DFT results

formula; space group; functional; principal EFG component V_zz at the Zn site [×10²¹ V/m²]; η of the EFG at Zn; Zn quadrupolar coupling constant C_Q (absolute value) [MHz]; position of the highest-frequency peak in the zinc NQR spectrum [MHz]
NaCd2Zn2P3; R-3m; DFT (r2SCAN); 13.7; 0.00; 40.3; 12.1